1. cubic Zr3Ge (No. 223), in the Nb3Ge lattice: DFT-PBEsol incompressibility 222 GPa
2. orthorhombic WIr2Co (No. 63): MACE-MPA-0 (machine-learned potential) incompressibility 366 GPa
3. orthorhombic Ti3NbSi2 (No. 67): PET-OMat-S (machine-learned potential) incompressibility 150 GPa
4. cubic LiBa2O6I (No. 225): BEEF-vdW incompressibility 76 GPa
5. Ni9ZnBi2 (P4/mmm): DFT-r2SCAN incompressibility 165 GPa
6. Ti2WMoCo8 (P3m1): DFT-PBEsol incompressibility 244 GPa
7. monoclinic Sr3Hg2P4 (No. 12), in the Sr3Zn2P4 lattice: DFT-r2SCAN incompressibility 78 GPa
8. monoclinic In3Ga3S2Te4 (No. 8): MACE-MPA-0+D3(BJ) (machine-learned potential) incompressibility 22 GPa
9. hexagonal Nb2Mn3Au (No. 194): DFT-PBEsol incompressibility 248 GPa
10. rhombohedral GaAl3P3Bi (No. 160): DFT (LDA) incompressibility 75 GPa
11. Os3Pd4 (C2/m): PET-OMat-S (machine-learned potential) incompressibility 230 GPa
12. monoclinic ordered CdS0.75Te0.125Se0.125 (No. 6): Stillinger-Weber (force field) incompressibility 57 GPa
13. Sn4H8N2S2 (C2/c): rVV10 incompressibility 13 GPa
14. cubic Lu2Zr2S7 (No. 227): SevenNet-0 (machine-learned potential) incompressibility 83 GPa
15. orthorhombic Cu2ZnPbS4 (No. 40): MACE-MPA-0 (machine-learned potential) incompressibility 58 GPa
16. hexagonal CsAcSe2 (No. 194): SevenNet-l3i5 (machine-learned potential) incompressibility 25 GPa
17. hexagonal GeSSe (No. 186): DFT (LDA) incompressibility 42 GPa
18. Ag2Sn5 (C2/m): PET-OMat-S (machine-learned potential) (remark: doubtful) incompressibility 52 GPa
19. orthorhombic TaWIrPt5 (No. 38): DFT-PBEsol incompressibility 311 GPa
20. tetragonal Ag2CuSbTe4 (No. 82): PET-MAD-S 1.6 (machine-learned potential) incompressibility 42 GPa
21. monoclinic CaMg5InGa (No. 15), in the CaMg5AlGa lattice: PET-MAD-S 1.6 (machine-learned potential) incompressibility 42 GPa
22. tetragonal Ni5Au (No. 123): PET-OMat-S (machine-learned potential) incompressibility 187 GPa
23. Sr4Rh3P (Pmm2): PET-OMat-S (machine-learned potential) incompressibility 43 GPa
24. tetragonal V5Al4 (No. 139): MACE-MPA-0 (machine-learned potential) incompressibility 117 GPa
25. rhombohedral SrPdF6 (No. 166): PET-MAD-S 1.6 (machine-learned potential) incompressibility 64 GPa
26. rhombohedral PtRu (No. 166): SevenNet-l3i5 (machine-learned potential) incompressibility 282 GPa
27. orthorhombic Y2AlSi (No. 38): DFT-r2SCAN incompressibility 79 GPa
28. MgPbSnS3 (P3m1): MACE-MPA-0 (machine-learned potential) incompressibility 56 GPa
29. cubic LuFeZn4 (No. 216): DFT-PBEsol incompressibility 113 GPa
30. hexagonal MgAl2P2 (No. 194): DFT-PBEsol incompressibility 75 GPa
31. C10H8Br2F2N2Pd (P-1): rVV10 incompressibility 14 GPa
32. tetragonal Cs2GaH4F (No. 123): DFT-PBEsol incompressibility 21 GPa